Formula	System	Theory	Remark	Result
amorphous In-Zn oxide (In:Zn = 5:1)	In atom (bonded to 6 O; 2.44 Å from the defect) at interstitial H (charge +1; as a hydroxyl; nearest metals Zn at 2.3 Å, In at 2.4 Å, In at 2.4 Å, In at 2.6 Å and In at 3.7 Å)	DFT (r2SCAN)	such values missed their lab check, which had only other elements; a learned potential made the glass	¹¹⁵In C_Q 220 MHz; quadrupole asymmetry parameter η 0.17
amorphous InGaZnO4 (cooled at 3 K/ps)	In atom (bonded to 6 O; 3.71 Å from the defect) at an O vacancy holding one H (charge -1; as H on metal; the missing O was bonded to 2 Ga and 2 Zn; nearest metals Ga at 1.6 Å, Zn at 1.7 Å, Zn at 2.0 Å, Ga at 2.5 Å and Zn at 3.4 Å)	DFT (r2SCAN)	such values missed their lab check, which had only other elements; a learned potential made the glass; it may ionize in a larger cell; metals trap two of the electrons, and in HSE06 such forms are almost never as stable as charge +1	¹¹⁵In C_Q 244 MHz; quadrupole asymmetry parameter η 0.15
amorphous oxide with a metal composition of In:Ga:Zn = 2:1:3	In atom (bonded to 5 O at 2.05 to 2.52 Å), defect-free, quenched sample 5	LAK on r²SCAN geometries	such values missed their lab check, which had only other elements; a learned potential made the glass; the sign means little, as η is near 1	¹¹⁵In C_Q 209 MHz
indium gallium oxide (amorphous, 3 In per 1 Ga)	In atom (bonded to 6 O; 3.85 Å from the defect) at interstitial H (charge +1; as a hydroxyl; nearest metals In at 2.4 Å, In at 2.4 Å, In at 2.8 Å, In at 2.9 Å and In at 2.9 Å)	LAK on r²SCAN geometries	such values missed their lab check, which had only other elements; a learned potential made the glass	¹¹⁵In C_Q -125 MHz
amorphous oxide with a metal composition of In:Ga:Zn = 10:1:1	In atom (bonded to 6 O; 2.40 Å from the defect) at interstitial H (charge -1; as a hydroxyl; nearest metals In at 2.4 Å, In at 2.7 Å, In at 2.8 Å, Ga at 2.9 Å and In at 3.4 Å)	DFT (r2SCAN)	such values missed their lab check, which had only other elements; a learned potential made the glass; the structure isn't a minimum in HSE06; it may ionize in a larger cell; metals trap two of the electrons, and in HSE06 such forms are almost never as stable as charge +1; includes a lasting rearrangement of the glass	¹¹⁵In C_Q 168 MHz; quadrupole asymmetry parameter η 0.53
amorphous In-Zn oxide (In:Zn = 2:1)	In atom (bonded to 5 O; 3.73 Å from the defect) at an O vacancy holding one H (charge -1; as H on metal; the missing O was bonded to 3 In; nearest metals In at 1.8 Å, In at 2.1 Å, In at 2.7 Å, In at 3.5 Å and In at 3.6 Å)	HSE06 on r²SCAN geometries	such values missed their lab check, which had only other elements; a learned potential made the glass; it may ionize in a larger cell; metals trap two of the electrons, and in HSE06 such forms are almost never as stable as charge +1	¹¹⁵In C_Q -206 MHz
amorphous oxide with a metal composition of In:Ga:Zn = 5:1:6	In atom (bonded to 6 O; 3.77 Å from the defect) at an O vacancy (charge 0; the missing O was bonded to 1 In and 3 Zn; nearest metals In at 1.8 Å, Zn at 1.9 Å, Zn at 2.1 Å, Zn at 2.7 Å and Zn at 3.7 Å)	LAK on r²SCAN geometries	such values missed their lab check, which had only other elements; a learned potential made the glass	¹¹⁵In C_Q -201 MHz
indium gallium oxide (amorphous, 1 In per 2 Ga)	In atom (bonded to 5 O; 3.87 Å from the defect) at an O vacancy holding one H (charge -1; as H on metal; the missing O was bonded to 3 Ga; nearest metals Ga at 1.6 Å, In at 2.2 Å, Ga at 2.3 Å, Ga at 2.9 Å and Ga at 3.4 Å)	LAK on r²SCAN geometries	such values missed their lab check, which had only other elements; a learned potential made the glass; metals trap two of the electrons, and in HSE06 such forms are almost never as stable as charge +1; the sign means little, as η is near 1	¹¹⁵In C_Q 308 MHz
indium gallium oxide (amorphous, 2 In per 1 Ga)	In atom (bonded to 6 O; 3.80 Å from the defect) at interstitial H (charge -1; as a hydroxyl; nearest metals In at 2.1 Å, In at 2.4 Å, In at 2.4 Å, In at 2.7 Å and In at 2.8 Å)	HSE06 on r²SCAN geometries	such values missed their lab check, which had only other elements; a learned potential made the glass; the structure isn't a minimum in HSE06; it may ionize in a larger cell; metals trap two of the electrons, and in HSE06 such forms are almost never as stable as charge +1	¹¹⁵In C_Q 366 MHz
amorphous oxide with a metal composition of In:Ga:Zn = 3:2:1	In atom (bonded to 6 O at 2.15 to 2.29 Å), defect-free, quenched sample 7	LAK on r²SCAN geometries	such values missed their lab check, which had only other elements; a learned potential made the glass	¹¹⁵In C_Q -68 MHz
amorphous oxide with a metal composition of In:Ga:Zn = 4:1:1	In atom (bonded to 6 O at 2.07 to 2.61 Å), defect-free, quenched sample 5	r²SCAN with semicore states	such values missed their lab check, which had only other elements; a learned potential made the glass	¹¹⁵In C_Q -227 MHz
indium gallium oxide (amorphous, 1 In per 1 Ga)	In atom (neighbours O at 2.11, 2.14, 2.29, 2.31 and 2.35 Å; H at 1.80 Å; nearest metal Ga at 3.19 Å; 1.8 Å from the defect) at two interstitial H from a split H2 (charge 0; as one H on metal and a hydroxyl; the metals nearest to either H are In at 1.8 Å, Ga at 2.3 Å, In at 2.7 Å, In at 2.7 Å and In at 2.8 Å)	HSE06 on r²SCAN geometries	such values missed their lab check, which had only other elements; a learned potential made the glass	¹¹⁵In C_Q -305 MHz; quadrupole asymmetry parameter η 0.60
amorphous oxide with a metal composition of In:Ga:Zn = 2:1:1	In atom (neighbours O at 2.06, 2.15, 2.20 and 2.25 Å; H at 1.77 Å; nearest metal Zn at 3.03 Å; 1.77 Å from the defect) at an O vacancy with one H 2.6 Å away (charge -1; as H on metal; the missing O was bonded to 2 In and 2 Zn; the metals nearest to the vacant site are Zn at 1.6 Å, In at 1.9 Å, In at 2.1 Å, Zn at 2.5 Å and Zn at 3.5 Å)	LAK on r²SCAN geometries	such values missed their lab check, which had only other elements; a learned potential made the glass; metals trap two of the electrons, and in HSE06 such forms are almost never as stable as charge +1	¹¹⁵In C_Q 242 MHz; quadrupole asymmetry parameter η 0.71
amorphous oxide with a metal composition of In:Ga:Zn = 2:3:1	In atom (bonded to 5 O at 2.04 to 2.32 Å), defect-free, quenched sample 4	r²SCAN with semicore states	such values missed their lab check, which had only other elements; a learned potential made the glass	¹¹⁵In C_Q -69 MHz
glassy In2O3	In atom (bonded to 6 O; 3.76 Å from the defect) at interstitial H (charge -1; as H on metal; nearest metals In at 1.9 Å, In at 2.0 Å, In at 2.9 Å, In at 3.3 Å and In at 3.4 Å)	DFT (r2SCAN)	such values missed their lab check, which had only other elements; a learned potential made the glass; the structure isn't a minimum in HSE06; usually not the lowest form at this charge	¹¹⁵In C_Q -257 MHz; quadrupole asymmetry parameter η 0.59
indium zinc oxide (amorphous, 1 In per 2 Zn)	In atom (bonded to 6 O at 2.08 to 2.31 Å), defect-free, quenched sample 6	r²SCAN with semicore states	such values missed their lab check, which had only other elements; a learned potential made the glass	¹¹⁵In C_Q 198 MHz
indium gallium oxide (amorphous, 1 In per 5 Ga)	In atom (bonded to 6 O; 3.97 Å from the defect) at interstitial H (charge -1; as a hydroxyl; nearest metals Ga at 2.2 Å, Ga at 2.3 Å, Ga at 2.3 Å, Ga at 2.6 Å and Ga at 2.7 Å)	LAK on r²SCAN geometries	such values missed their lab check, which had only other elements; a learned potential made the glass; metals trap two of the electrons, and in HSE06 such forms are almost never as stable as charge +1; includes a lasting rearrangement of the glass	¹¹⁵In C_Q 171 MHz
amorphous oxide with a metal composition of In:Ga:Zn = 1:3:6	In atom (bonded to 5 O; 3.26 Å from the defect) at an O vacancy (charge +2; the missing O was bonded to 2 Ga and 1 Zn; nearest metals Ga at 1.8 Å, Zn at 1.9 Å, Ga at 2.7 Å, In at 3.1 Å and Zn at 3.1 Å)	LAK on r²SCAN geometries	such values missed their lab check, which had only other elements; a learned potential made the glass	¹¹⁵In C_Q -168 MHz
amorphous oxide with a metal composition of In:Ga:Zn = 5:1:3	In atom (bonded to 6 O; 3.87 Å from the defect) at interstitial H (charge -1; as H on metal; nearest metals In at 2.0 Å, In at 2.0 Å, Zn at 2.6 Å, Zn at 3.0 Å and Ga at 3.2 Å)	DFT (r2SCAN)	such values missed their lab check, which had only other elements; a learned potential made the glass; usually not the lowest form at this charge	¹¹⁵In C_Q 105 MHz; quadrupole asymmetry parameter η 0.18
amorphous oxide with a metal composition of In:Ga:Zn = 3:1:1	In atom (bonded to 5 O and 2 H; to 6 O without the defect; 1.94 Å from the defect) at an O vacancy holding two H (charge 0; as two H on metals; the missing O was bonded to 3 In and 1 Zn; nearest metals In at 2.1 Å, In at 2.1 Å, Zn at 2.3 Å, In at 2.5 Å and Zn at 2.9 Å)	HSE06 on r²SCAN geometries	such values missed their lab check, which had only other elements; a learned potential made the glass	¹¹⁵In C_Q -110 MHz
indium zinc oxide (amorphous, 1 In per 3 Zn)	In atom (bonded to 5 O; 2.84 Å from the defect) at interstitial H (charge +1; as a hydroxyl; nearest metals Zn at 2.3 Å, Zn at 2.5 Å, In at 2.8 Å, In at 2.8 Å and In at 3.0 Å)	DFT (r2SCAN)	such values missed their lab check, which had only other elements; a learned potential made the glass; includes a lasting rearrangement of the glass; the sign means little, as η is near 1	¹¹⁵In C_Q -191 MHz; quadrupole asymmetry parameter η 0.99